Computed values

With DFT (r2SCAN), we obtain for Ba₃SrNb₂O₉(0001) surface in P6₃/m a surface energy of 0.85 J/m².

Calculations on Hf₄Co₂In₃Ga₂(1 0 0) surface in P2/m with DFT (r2SCAN) yield a surface energy of 1.25 J/m².

Calculations on Pt₃CuAl(1 3 1) surface in Cmcm with DFT (r2SCAN) yield a surface energy of 1.85 J/m².

With r2SCAN+rVV10, we obtain for SnTe₅(1 0 2̄) surface in P2/m (remark: perhaps lowered by a distortion) a surface energy of 0.29 J/m².

With DFT (r2SCAN), we obtain for the (110) surface of Hf3Al3C in Fd-3m a surface energy of 1.98 J/m².

With DFT (r2SCAN), we obtain for Ti₃Bi₂(011̄2) surface in R3̄m a surface energy of 1.00 J/m².

With DFT (r2SCAN), we obtain for Cu₂HfSn(1 1 1) surface in Fm3̄m a surface energy of 0.79 J/m².

With DFT (r2SCAN), we obtain for Ca₃Mg₇Pt₄(2 0 3̄) surface in C2/m a surface energy of 0.92 J/m².

With DFT (r2SCAN), we obtain for the (02-21) surface of Mo8Ga41 in R-3 a surface energy of 1.03 J/m².

With DFT (r2SCAN), we obtain for Y₁₈Cu₆TiSi₅S₄₂(112̄0) surface in R3 a surface energy of 0.68 J/m².

Calculations on the (130) surface of Ta3AlC in Cmcm with DFT (r2SCAN) yield a surface energy of 2.33 J/m².

Calculations on half-Heusler HfNiSn(2 1 0) surface (no spin) with r2SCAN+rVV10 yield a surface energy of 2.46 J/m².